Calculated properties

cubic Ni8N [Fm-3m], (111) slab, 8.2 Å film | HSE | magnetic moment per atom: 0.71 Bohr magnetons per atom
CaCu4Zn2 [I4/mmm], (101) surface, 3.9 Å film | r²SCAN | average nearest-neighbour interatomic distance: 2.479 Å | slab thickness between the outermost nuclei: 2.199 Å | shortest nearest-neighbor distance: 2.365 Å